DFT results

The (11-20) surface of ferroelectric LiTaO3 (R3c) (10.3 Å film) was studied in GGA-PBEsol, where its ionisation energy equals 6.84 eV.